We ran r²SCAN on rock-salt thorium nitride (space group Fm-3m, cubic) and found that its root mean square Fermi velocity is 7.54 10⁵ m/s, its plasma frequency along the a axis is 6.70 eV, its plasma frequency along the b axis is 6.70 eV and its Drude plasma frequency for E ∥ c is 6.70 eV. We ran BEEF-vdW on LiScPt (space group Cmcm) and found that its magnetization M is 0.0 μB/atom. When Cu2PdO3 (copper palladium oxide) (space group Cccm, orthorhombic) is calculated with r²SCAN+U, the average volume per atom is 11 Å³ per atom. When KCuSe4 (potassium copper selenide) (space group P2_13, cubic) is calculated with r²SCAN, the elastic shear modulus is 4 GPa and the Young's modulus is 11 GPa. When GaAlO3 (space group R-3) is calculated with MPB, on r²SCAN with the gap of HSE06, the shortest wavelength with anomalous dispersion in a waveguide is 519 nm. When LaZnSi3 (lanthanum zinc silicide) (space group I4mm, tetragonal) is calculated with GGA-PBEsol, the magnetization M is 0.0 μB/atom. We ran r²SCAN on Sr4HgSi (space group Pmn21) and found that its density is 4.47 g cm⁻³, its energy relative to the most stable decomposition products is 46 meV per atom, its crystal binding energy relative to isolated atoms is 2.44 eV atom⁻¹ and its DOS at the Fermi level is 0.42 per eV per atom. When Bi7Mo7O30 (bismuth molybdenum oxide) (space group R3, rhombohedral) is calculated with r²SCAN+U, the E_f is -1.7 eV atom⁻¹. We ran Boltzmann equation in r²SCAN+rVV10 on In1 S1 Se1 Tl1 (space group R3m, rhombohedral) (temperature: 300) and found that its BTE-calculated mean phonon thermal conductivity κph at 300 K using the r²SCAN functional is 1.06 W m⁻¹ K⁻¹, its 300 K lattice thermal conductivity (LTC) in the lowest-κ direction from r2SCAN Boltzmann transport calculations is 0.85 W m⁻¹ K⁻¹, its r2SCAN Boltzmann-transport lattice thermal conductivity anisotropy (highest/lowest direction) at 300 K is 1.37, its mean relative spectral width of the phonon modes at 300 K from Boltzmann transport theory at the r²SCAN level is 5.61 % and its proportion of κL due to wave-like phonon tunnelling at 300 K (Boltzmann equation, r2SCAN) is 11.99 %. When 2H-LiTaSe2 (space group P63/mmc) (temperature: 300, mass of: Li, mass: 1.0) is calculated with Boltzmann equation in r²SCAN+rVV10, with Li's mass set to 1, the Tr(κph)/3 at T = 300 K from the phonon Boltzmann equation at the r2SCAN level, with one atomic species assigned a different mass is 12.84 W m⁻¹ K⁻¹, the lattice thermal conductivity along the most conductive direction at 300 K (BTE, r2SCAN, atomic mass of one element changed) is 16.69 W m⁻¹ K⁻¹, the lowest directional κL at 300 K (r2SCAN, phonon BTE, mass of one element altered) is 5.13 W m⁻¹ K⁻¹, the lattice thermal conductivity anisotropy κ_max/κ_min at 300 K with one element's mass changed (BTE, r2SCAN) is 3.26, the κ_lat (avg., isotopically pure, 300 K, r2SCAN-BTE, mass of one element modified) is 13.85 W m⁻¹ K⁻¹ and the average phonon linewidth-to-frequency ratio at 300 K from the r2SCAN Boltzmann transport equation with the mass of one element modified is 1.88 %. When Sb2 Se2 Te1 (space group R-3m, rhombohedral) is calculated with HSE06+D3, of the electrons alone, at long wavelengths, the Δn is 1.219 and the index of refraction is 5.640. When PaNiC2 (protactinium nickel carbide) (space group P4/nmm, tetragonal) is calculated with r²SCAN, the bulk modulus is 241 GPa. We ran GGA-PBEsol on Tm3O4F (space group R-3m) and found that its bulk modulus is 159 GPa. We ran r²SCAN+U on SrLa2MoO6 (strontium lanthanum molybdenum oxide) (space group P2_1/c, monoclinic) and found that its E_f is -3.1 eV atom⁻¹. We ran r²SCAN with the gap of HSE06, with independent particles on Bi1 Co2 Sb1 Sc1 Ta1 (space group I-4, tetragonal) and found that its thin-film extinction coefficient (k) at λ = 365 nm is 3.00 and its film RI at 365 nm is 3.49. We ran r²SCAN on ScZr2C3 (scandium zirconium carbide) (space group P-3m1, trigonal) and found that its bulk modulus is 202 GPa. When MgMnPt2O6 (magnesium manganese platinum oxide) (space group R3, rhombohedral) is calculated with r²SCAN+U, the elastic shear modulus is 62 GPa and the Young's modulus is 167 GPa. When the (0001) surface of CaLaSiI3 (space group P-3m1) is calculated with r²SCAN, the γ_surf is 0.0 J m-2. We ran G0W0 with spin-orbit coupling on O12 Ra4 Sn1 Ti2 Zr1 (space group R-3m, rhombohedral) and found that its calculated band-gap energy is 4.4 eV. We ran strained cells' levels (r²SCAN, without spin-orbit coupling) on MgCd3Sb4 (space group Pc) (temperature: 600, bands: hse06, carriers: holes, doping: 19) and found that its hole deformation potential is 1.3 eV. When Na2MgSi (sodium magnesium silicide) (space group F-43m, cubic) is calculated with HSE06+D3, the calculated minimum direct energy gap is 1.54 eV, the density is 2.14 g cm⁻³ and the energy relative to the most stable decomposition products is 22 meV per atom. When the Li-Ir compound Li2Ir (space group P6/mmm, hexagonal) is calculated with G₀W₀@r²SCAN, the G0W0 quasiparticle lifetime of electrons 2 eV above the Fermi level is 7.8 fs, the electron λ_inel (2 eV, G₀W₀) is 5.2 nm, the electron λ_inel (5 eV, G₀W₀) is 1.9 nm, the inelastic lifetime τ of 2 eV holes in the G0W0 approximation is 4.3 fs and the inelastic mean free path (IMFP) of 2 eV holes from G₀W₀ is 1.9 nm. We ran r²SCAN on the (310) surface plane of Sn13O24 (tin oxide) (space group P4_2/m, tetragonal) and found that its γ_surf is 1.4 J m-2. When the (101) surface plane of Ba-Au compound BaAu (space group Cmcm, orthorhombic) is calculated with r²SCAN, the work function φ is 2.3 eV.